Computed values

compound	case	theory	remark	result
glassy Ga2O3	O atom (bonded to 3 Ga; 3.15 Å from the defect) at an O vacancy holding two H (charge 0; as two H on metals; the missing O was bonded to 3 Ga; nearest metals Ga at 1.9 Å, Ga at 2.2 Å, Ga at 2.6 Å, Ga at 2.7 Å and Ga at 2.9 Å)	r²SCAN	such values missed their lab check; a learned potential made the glass	quadrupole coupling C_Q of ¹⁷O 4.89 MHz; field-gradient asymmetry η 0.60
interstitial F in the subsurface of Co/Si-terminated CoSi(100)	4 F adatoms per cell (5.1 nm⁻²), the most weakly bound one moved to its preferred subsurface site no deeper than 2.15 Å while the rest remain adsorbed	rev-vdW-DF2	-	vibrational frequency of F in the fixed host (lowest of three modes) 235 cm⁻¹; vibrational frequency of F in the fixed host (middle of three modes) 364 cm⁻¹; vibrational frequency of F in the fixed host (highest of three modes) 395 cm⁻¹
Ga–O bond cleavage in the Ga silicate cluster model [Ga(OH)3-OSi(OH)3]⁻ by HF2⁻ in aqueous solution	3 additional explicit H₂O, etchant at 1 mol L⁻¹, path starting with binding of the new group at the metal center	r2SCAN-D4/SMD//B3LYP-D4	this method missed its lab check; the change with temperature is unreliable; continuum solvation is poor at so high a charge; the metal has fewer neighbors than in many solids, so may react far more easily than its film; the metal may hold too few waters; ωB97M-V's barriers on metals are below measured ones; forms with a further bridge, which can be much lower, were left out	log10 of the Eyring rate per bond in s⁻¹ (80 °C, 1 mol/L of etchant) 7.2
α-quartz SiO2	oxygen divacancy, overall spin moment 1 μB when the defect charge is +3, 0 μB when it is +2, metastable arrangement when it is +2	DD-r2SCAN	one charge is never the lowest (negative U); an unsure charge correction; such values missed their lab check	relaxation energy (charge +3, from the geometry of charge +2) 2.02 eV; relaxation energy (charge +2, from the geometry of charge +3) 2.86 eV
amorphous Si3N4 at surface coverages of 4.3 nm⁻² for NH2 and 4.3 nm⁻² for NH	band of the scissor of NH2 bonded to Si (mixed with the scissor of NH2 bonded to Hf and Si; 3 modes per cell) at the reacting site after the step N-H* + HfCl4 → N-HfCl3* + HCl, lateral cell size 1.2 nm²	GGA-PBEsol	not checked against measurements; one small patch, and a learned potential made the glass; the product may have lower forms	infrared intensity (per cell, field normal to the surface) 42 km/mol
Zr substitutional at the S site of freestanding single-layer 2H-MoS2	-	HSE	such values missed their lab check	transition level above valence band (+1/0) 0.34 eV; transition level below conduction band (+1/0) 1.88 eV; transition level relative to the vacuum level (+1/0) -6.04 eV; transition level above valence band (0/-1) 2.48 eV; transition level below conduction band (0/-1) -0.26 eV; transition level relative to the vacuum level (0/-1) -3.89 eV
hydrolysis of the Ta–O bond in the Ta2O5 cluster model TaO(OH)2-OTaO(OH)2 by H2O in aqueous solution	no extra explicit H2O, [etchant] = 1 M, hydrolytic pathway	ωB97M-V/C-PCM//B3LYP-D4	this method missed its lab check; the change with temperature is unreliable; the metal has fewer neighbors than in many solids, so may react far more easily than its film; the metal may hold too few waters; ωB97M-V's barriers on metals are below measured ones; forms with a further bridge, which can be much lower, were left out	log10 of the Eyring rate per bond in s⁻¹ (80 °C, in pure water) 4.6; log10 of the Eyring rate per bond in s⁻¹ (160 °C, in pure water) 6.1
SiCl4 adsorbed on Ru/Si-terminated CsCl-type RuSi(110) precovered with 6.2 CO per nm²	simulation cell of 0.97 nm² in the surface plane	RPBE//rev-vdW-DF2	the same calculation in rev-vdW-DF2 missed its lab check on clean surfaces	adsorption energy (negative if bound) 0.61 eV; change in adsorption energy from the clean surface (positive if weaker) 0.21 eV
α-phase PdCl2(110)	reaction Pd* + 2 Cl* + CH3OH(g) → Pd vacancy + PdCl(OCH3)(g) + HCl(g) at a top Pd atom (originally bonded to 4 Cl), lateral cell area of 1.55 nm²	RPBE//r2SCAN+rVV10	r2SCAN+rVV10 missed its lab check on which materials etch	overall reaction energy per atom removed 2.82 eV
diamond cubic Si	hydrogen interstitial paired with substitutional silver, charge 0, spin 1, about C3v symmetry, nucleus: Si with 4 Si at 2.34 to 2.36 Å, 5.81 Å from the atom with the most spin, mean of 3 alike	r2SCAN on HSE06 geometries	not fully relaxed	net spin on the atom (in its Voronoi cell) 0.011 electrons
decomposition of SiH3F* into SiH3* and F* over Ni/Si-terminated NiSi(010) (lattice constants ordered b < a < c)	-	rev-vdW-DF2	-	F-Si distance in the transition state (breaking bond) 1.98 Å; magnitude of the transition state's imaginary frequency (rigid slab) 130 cm-1; net Bader charge on the adsorbate in the transition state -0.46 e; zero-point correction to the forward barrier -0.07 eV
silicon interstitial in amorphous Ru37Ta37N26	largest-void insertion with ionic relaxation, mean of the per-site values	PBEsol on r2SCAN geometries	not checked against measurements; a learned potential made the glass	solution energy (against bulk Si) 0.34 eV